DFT results

Formula & Symmetry & System & Method & Remark & Result \\
\hline
dimerized Si(100) (2×1) with a monolayer of Cl, one on each dimer atom & - & surface Cl atom (bonded to Si, and to C of the adsorbate; 0.1 Å above the adsorbate-free surface's top heavy atom) beside intact adsorbed CH2, at a coverage of 0.85/nm² & PBEsol ΔSCF on r2SCAN+rVV10 geometries & at best metastable, as a reacted form is lower & E$_B$(Cl 2p3/2) (adsorbate-free surface E$_{vac}$ = 0, calibrated to one experimental line) 206.12 eV \\
hydroxylated monoclinic ZrO2(-111), with 4.5 bridging OH per nm² & - & surface Zr atom (bonded to 7 O, and to O of the adsorbate; 1.7 Å below the adsorbate-free surface's top heavy atom) beside intact adsorbed Si(nPr)(OMe)3, coverage 0.75 per nm² & PBEsol ΔSCF on r2SCAN+rVV10 geometries & its lab check passed, but had no case like this; its calibration, in a metal, may not carry over; a bond of the surface opens; less sure for a transition metal in a compound & E$_B$(Zr 3d5/2) (adsorbate-free surface E$_{vac}$ = 0, calibrated to one experimental line) 186.08 eV \\
reaction HI* + O* → OH* + I* on Al/Cu-terminated η2-CuAl(001) (axes b < c < a) & - & - & r2SCAN+rVV10//rev-vdW-DF2 & not checked against measurements & reaction energy relative to isolated adsorbed species, without coadsorbate interactions -1.85 eV \\
reaction of TiClI$_3$ with HCl to form TiCl$_2$I$_2$ and HI in the gas phase & - & - & r2SCAN-D4//ωB97X-D3(BJ) & the same calculation in ωB97M-V missed its lab check on activation energies & ΔH‡ (298 K, singlet path, vs. separated reactants) 38.8 kJ/mol \\
[Cu(C$_7$H$_5$O$_3$)(OH)]⁻ anion in water & - & linear, singlet, ligand bound by 1 carboxyl O, protonated at phenolic O; ligand, in any protonation state: salicylate & B3LYP-D4/C-PCM with 12 explicit outer waters & - & d$_{av}$(Cu–O_carboxyl) 1.889 Å; mean bond length ⟨Cu–OH⟩ 1.855 Å; count of donated hydrogen bonds to outer-sphere water 0.00; H-bond count with outer waters (solute as acceptor) 5 \\
C diffusion along the coincidence interface of Mo(110) with N-terminated wurtzite AlN(000-1) & - & lattices matched 6:5 by surface cells, in-plane rotation 19.5°, AlN lattice strained to fit by 1.4% and -0.6% & PBEsol & the same calculation in r2SCAN missed its lab check; an idealized interface; some host atoms leave their sites in the lowest form & carbon interstitial migration energy in the [-111] direction 1.87 eV; carbon interstitial migration energy in the [1-12] direction 1.87 eV \\
zinc-blende InP & F-43m & Mg on In's site next to a vacancy of P, charge +1, spin 1/2, about C3v symmetry, nucleus: P with 4 In at 2.52 to 2.59 Å, 2.52 Å from the atom with the most spin, mean of 3 alike & PBEsol on HSE06 geometries & this charge is never the stable one & site spin magnetisation (Voronoi-cell integration) 0.029 electrons \\
(0001) surface of β-Si$_3$N$_4$ with OH and NH coverages of 6.0 and 6.0 nm⁻² & - & C atom (in C12H33HfN4; bonded to 2 H, N and C; one of 4 alike) of reacted Hf(NEtMe)4 (turned into C12H33HfN4 (with H from the slab, on O)), at a coverage of 0.67/nm² & r2SCAN on r2SCAN+rVV10 geometries & the surface is metastable, as it has a lower form; other products may be lower & ground-state QTAIM charge of C 0.36 e; Bader atomic charge q(C) in the core-hole final state, hole charge counted -0.74 e; increase in the adsorbate's Bader electron population with the core hole (an overestimate of the charge transfer) 0.08; spread of the C 1s initial-state shifts across like atoms (highest minus lowest) 0.40 eV \\
transition state of the gas-phase protolysis Ti(NH2)CpCl2 + NH3 → Ti(NH2)2CpCl + HCl & - & step 2 of the 2-step singlet mechanism & ωB97X-D3(BJ) & - & Ti–Cl distance (bond broken in the reaction) 4.03 Å; MBO of the Ti–Cl bond that breaks in the reaction 0.04; H–N distance (bond broken in the reaction) 2.43 Å; MBO of the H–N bond that breaks in the reaction 0.00; titanium–nitrogen distance for the bond that the reaction forms 1.89 Å; Mayer bond order of the Ti–N bond formed in the reaction 1.17 \\
layer of adsorbed CHC on Al-terminated D0₂₃-ZrAl$_3$(110) & - & slab area 1.47 × 10⁻¹⁴ cm² per cell & RPBE//rev-vdW-DF2 & not checked against measurements & adsorbate formation energy averaged over the layer, 0.7 nm⁻², with chemical potentials set by CH$_4$(g) and H$_2$(g) 3.70 eV; adsorbate formation energy averaged over the layer, 2.7 nm⁻², with chemical potentials set by CH$_4$(g) and H$_2$(g) 3.62 eV; adsorbate formation energy averaged over the layer, 4.1 nm⁻², with chemical potentials set by CH$_4$(g) and H$_2$(g) 3.66 eV \\
reaction Cu(dmap)2* → Cu(CH3N(CH3)CH2C(CH3)O)(dmap)* + H* on Al/Cu-terminated θ-CuAl2(101) & - & dmap: 1-dimethylamino-2-propoxide & harmonic transition-state theory on optB88-vdW//rev-vdW-DF2 & the same calculation in rev-vdW-DF2 missed its lab check on barriers; a bond is so stretched that an adsorbate may be little more than its pieces; the barrier may be far too high, as the path may not begin at the reactant's lowest pose; it probably has a faster way to split & log10 k$_{fwd}$ (s⁻¹) at 200 °C -1.5; log10 k$_{fwd}$ (s⁻¹) at 300 °C 1.1; log10 k$_{fwd}$ (s⁻¹) at 400 °C 3.0; log10 of the reverse rate constant in s⁻¹ at 300 °C, per site at unit coverages 6.8 \\
V_O near the orthorhombic Hf$_{0.5}$Zr$_{0.5}$O$_2$(100)/amorphous Al$_2$O$_3$ interface & - & depth 5.9 Å into o-Hf$_{0.5}$Zr$_{0.5}$O$_2$ measured from interface 1, 1 Hf + 2 Zr coordination & HSE06 & one site in one model; a metastable level; this method missed its lab check & E$_t$ − E$_v$ (0/-1), a-Al$_2$O$_3$ 4.88 eV; trap depth below the conduction band of amorphous Al$_2$O$_3$, 0/-1 transition 0.56 eV; defect charge transition energy (-1/-2) above the valence band edge of orthorhombic Hf$_{0.5}$Zr$_{0.5}$O$_2$ 4.97 eV; (-1/-2) defect level below E$_C$ of o-Hf$_{0.5}$Zr$_{0.5}$O$_2$ 0.59 eV; E$_t$ − E$_v$ (-1/-2), a-Al$_2$O$_3$ 4.76 eV; trap depth below the conduction band of amorphous Al$_2$O$_3$, -1/-2 transition 0.68 eV \\